r²SCAN run on lanthanum scandium manganese germanide (LaScMnGe₂) (I-4m2) finished: ρλ product along the least favorable axis = 192 ×10⁻¹⁶ Ω m²
r²SCAN run on Sr₂LaAl₉ intermetallic (R-3m) finished: ρλ product along the least favorable axis = 23.7 ×10⁻¹⁶ Ω m²
r²SCAN run on lutetium platinum arsenide (LuPtAs) (P6₃/mmc) finished: ρλ product along the least favorable axis = 44.6 ×10⁻¹⁶ Ω m²
r²SCAN run on FeIr3 (Imm2) finished: ρλ product along the least favorable axis = 17.2 ×10⁻¹⁶ Ω m²
r²SCAN run on Y5Ru2Sb (I4/mcm) finished: ρλ product along the least favorable axis = 29.3 ×10⁻¹⁶ Ω m²
r²SCAN run on MoAgZn₂ intermetallic (P4/mmm) finished: ρλ product along the least favorable axis = 14.0 ×10⁻¹⁶ Ω m²
r²SCAN run on MgHf3Pd12 (P4/mmm) finished: ρλ product along the least favorable axis = 41.1 ×10⁻¹⁶ Ω m²
r²SCAN run on Hf₃CSe₃ (P2₁/m) finished: ρλ product along the least favorable axis = 363 ×10⁻¹⁶ Ω m²
r²SCAN run on magnesium platinum germanide (Mg₂Pt₃Ge₂) (R3m) finished: ρλ product along the least favorable axis = 14.4 ×10⁻¹⁶ Ω m²
r²SCAN run on Zr₃FeRh₂ intermetallic (P4/mmm) finished: ρλ product along the least favorable axis = 15.2 ×10⁻¹⁶ Ω m², spin polarization of the current = 32 %
r²SCAN run on Cu₄Au₄Al₃ intermetallic (I4/mmm) finished: ρλ product along the least favorable axis = 24.2 ×10⁻¹⁶ Ω m²
r²SCAN run on vanadium gold gallium carbide (V₄AuGaC₂) (P-6m2) finished: ρλ product along the least favorable axis = 37.9 ×10⁻¹⁶ Ω m²
r²SCAN run on Th₂BeSiC (P2₁/m) finished: ρλ product along the least favorable axis = 35.3 ×10⁻¹⁶ Ω m²
r²SCAN run on Y₅Ir₂Pd intermetallic (I4/mcm) finished: ρλ product along the least favorable axis = 31.0 ×10⁻¹⁶ Ω m², spin polarization of the current = 7 %
r²SCAN run on ZrRuIn5 (P4/mmm) finished: ρλ product along the least favorable axis = 19.4 ×10⁻¹⁶ Ω m²
r²SCAN run on Pt2MnSi (Cmcm) finished: ρλ product along the least favorable axis = 25.1 ×10⁻¹⁶ Ω m², spin polarization of the current = 38 %
r²SCAN run on palladium aluminum germanide (PdAl₄Ge) (I4₁/amd) finished: ρλ product along the least favorable axis = 25.1 ×10⁻¹⁶ Ω m²
r²SCAN run on hafnium ruthenium rhodium boride (HfRu₂RhB) (P4/mmm) finished: ρλ product along the least favorable axis = 21.8 ×10⁻¹⁶ Ω m²
r²SCAN run on TaRu₃Al₂ intermetallic (P4/mmm) finished: ρλ product along the least favorable axis = 14.6 ×10⁻¹⁶ Ω m²
r²SCAN run on Ti2AuSn (P4/mmm) finished: ρλ product along the least favorable axis = 95.5 ×10⁻¹⁶ Ω m²
r²SCAN run on LaYFe10 (Pmmm) finished: ρλ product along the least favorable axis = 18.5 ×10⁻¹⁶ Ω m², spin polarization of the current = 58 %
r²SCAN run on zirconium iron rhodium silicide (ZrFeRhSi₂) (I-4m2) finished: ρλ product along the least favorable axis = 20.2 ×10⁻¹⁶ Ω m²
r²SCAN run on TiSnSe2 (R-3m) finished: ρλ product along the least favorable axis = 63.6 ×10⁻¹⁶ Ω m²
r²SCAN run on Sc₂Mg₃Zr₃ intermetallic (Amm2) finished: ρλ product along the least favorable axis = 62.9 ×10⁻¹⁶ Ω m²